Calculated properties

Formula & Space group & Case & Method & Remark & Result \\
\hline
C$_3$GeSn$_4$ & P3m1 & - & DFT (LDA) & - & mean density of states in a window of roughly ±0.2 eV centred on E$_F$ 0.230 states/eV per atom \\
AgIn$_3$ & P6$_3$/mmc & - & DFT-PBE & doubtful & mean density of states in a window of roughly ±0.2 eV centred on E$_F$ 0.408 states/eV per atom \\
TaAl2 & P6222 & at 8 GPa & DFT-r2SCAN & - & mean density of states in a window of roughly ±0.2 eV centred on E$_F$ 0.590 states/eV per atom \\
CoNi$_2$Si$_6$ & P$\bar{3}$m1 & -0.75% (0001) biaxial strain & DFT-PBE & - & mean density of states in a window of roughly ±0.2 eV centred on E$_F$ 0.195 states/eV per atom; energy relative to the unstrained structure 1.642 meV atom⁻¹; average of the two in-plane principal stresses (tension taken as positive) -2.545 GPa \\
N$_3$NbTaV & P3m1 & under uniaxial strain of +1% in the [1$\bar{1}$00] direction & PW91 & - & mean density of states in a window of roughly ±0.2 eV centred on E$_F$ 0.118 states/eV per atom \\
N$_4$NbTi$_3$ & Cmmm & in the Zr$_3$NbN$_4$ lattice & DFT-PBEsol & - & mean density of states in a window of roughly ±0.2 eV centred on E$_F$ 0.541 states/eV per atom \\
EuGe2-type calcium disilicide & - & - & DFT-r2SCAN & - & mean density of states in a window of roughly ±0.2 eV centred on E$_F$ 0.156 states/eV per atom; Fermi velocity averaged over the Fermi surface 6.509 10⁵ m/s \\
NbSTe & - & two-dimensional crystal & DFT-r2SCAN & - & mean density of states in a window of roughly ±0.2 eV centred on E$_F$ 1.107 states/eV per atom \\
Ga$_4$W & Immm & - & LDA (VWN) & - & mean density of states in a window of roughly ±0.2 eV centred on E$_F$ 0.332 states/eV per atom \\
NiPdSi & P3m1 & under uniaxial strain of +1% in the [1$\bar{1}$00] direction & AM05+SOC & - & mean density of states in a window of roughly ±0.2 eV centred on E$_F$ 0.504 states/eV per atom \\
Cu$_3$Ir$_3$V$_2$ & P$\bar{4}$m2 & at a pressure of 10 GPa & PW91 & - & mean density of states in a window of roughly ±0.2 eV centred on E$_F$ 0.974 states/eV per atom \\
fluorite-type PtGa2 & Fm-3m & on the lattice of PtAl2 & DFT-PBE & - & mean density of states in a window of roughly ±0.2 eV centred on E$_F$ 0.372 states/eV per atom; Fermi velocity averaged over the Fermi surface 10.76 10⁵ m/s \\